Simulation summary

Hg3CdSeSTe2 (space group Pm) / AM05 (remark: doubtful: it includes the strain energy of another functional's geometry) / Hg3CdSe2Te2–Hg3CdS2Te2 mixing energy (R3m endmembers as reference): -0.355 meV/atom